First-principles data

We ran r2SCAN on a neutral O_{i} center in tetragonal ZrRu2Sn in P4/mmm, No. 123 (32-atom cell) and found that its greatest distance moved by any host atom is 0.326 Å.
We ran r2SCAN on a neutral Vac_{Sc} center (10-fold site) in orthorhombic Sc4InS2 in Cmcm, No. 63 (28-atom cell) and found that its greatest distance moved by any host atom is 0.256 Å.
When a neutral Sn_{i} center in trigonal Zr6PdSn2 in P31m, No. 157 (27-atom cell) is calculated with r2SCAN, the greatest distance moved by any host atom is 2.751 Å.
When a neutral H_{i} center in tetragonal Zr4GeSi in P4/mcc, No. 124 (24-atom cell) is calculated with r2SCAN, the greatest distance moved by any host atom is 0.045 Å.
When a neutral N_{i} center in trigonal ScHf3Al8 in P3m1, No. 156 (36-atom cell) is calculated with r2SCAN, the greatest distance moved by any host atom is 0.226 Å.
We ran r2SCAN on a neutral N_{i} center in hexagonal Ba4SrIn6 in P-6m2, No. 187 (33-atom cell) and found that its greatest distance moved by any host atom is 0.468 Å.
We ran r2SCAN on a neutral Ga_{i} center in monoclinic Y3Ru3Ga8 in C2/m, No. 12 (28-atom cell) and found that its greatest distance moved by any host atom is 0.545 Å.
We ran r2SCAN on a neutral Vac_{O} center in orthorhombic magnesium orthogermanate in Fddd, No. 70 (28-atom cell) and found that its greatest distance moved by any host atom is 0.333 Å.